Calculated properties

Task: estimate the PBEsol result for H at the asymmetric 52.2° grain boundary (3 $\bar{4}$ 0)/(2 $\bar{1}$1 10) (Σ75) in fcc Ir (lowest arrangement found, 3.61 solute atoms per nm²) (remark: not checked against measurements).
Answer: mean E$_{seg}$ per solute from the lowest-energy site in bulk Ir, negative if bound -0.84 eV